Ba2AuIn (P4/mmm)
functional: DFT-r2SCAN
DOS(EF): 0.69 per eV per atom

AcCrUO6 (P-31c)
functional: DFT-HSE06
calculated direct gap Eg^dir: 3.16 eV
calculated band gap with SOC: 2.93 eV

Fe4RhIr (C2/m)
functional: DFT-r2SCAN
remark: metallic, and in good metals electrons carry most of the heat
Pugh's ratio B/G: 2.15
longitudinal sound velocity: 5.54 km/s
S-wave velocity VS: 2.97 km/s
average sound velocity: 3.32 km/s
ΘD: 421 K
amorphous limit of the lattice thermal conductivity: 1.2 W/(m·K)

Li4TaNb3O12 (R3)
functional: r2SCAN shifted to the HSE06 gap
n(0): 2.15
electronic part of the relative permittivity (εel): 4.62
RI at 589 nm: 2.21
zero-frequency electronic birefringence Δn(0): 0.075
birefringence Δn at 589 nm: 0.082
Abbe's number: 27

Pd6SbAs2 (C2/m)
functional: DFT-r2SCAN
plasma frequency: 3.85 eV
Fermi velocity vF (rms): 4.58 ×10⁵ m/s
electrical resistivity times electron MFP: 16.7 ×10⁻¹⁶ Ω m²
lowest free-carrier plasma energy: 3.31 eV
maximum plasma frequency: 4.54 eV
ρλ product along the best axis: 13.5 ×10⁻¹⁶ Ω m²

LaMg2PtSi (I4mm)
functional: DFT-r2SCAN
V/N: 21.6 Å^3/atom

Ta3Pt4 (I4/mmm)
functional: DFT-r2SCAN
λ_dip (reflectance): 620 nm
reflectivity at the dip wavelength: 46 %

YCuGeSe3 (Cmcm)
functional: DFT-r2SCAN
⟨q_Bader⟩(Y): 1.91 e
⟨q_Bader⟩(Cu): 0.26 e
⟨q_Bader⟩(Ge): 0.73 e
⟨q_Bader⟩(Se): -0.97 e